Calculated properties

formula; system; functional; C-H separation at the saddle point for the dissociating bond [Å]; absolute value of the transition-state imaginary frequency, frozen slab [cm^-1]; net Bader charge of the adsorbate at the transition state [e]; zero-point energy contribution to the forward activation barrier [eV]
reaction iPr-dad* → CH3CH(CH3)NCHCHNC(CH3)CH3* + H* on Ni/Si-terminated NiSi(111); iPr-dad: 1,4-diisopropyl-1,4-diazabutadiene; rev-vdW-DF2; 1.71; 894; -2.66; -0.21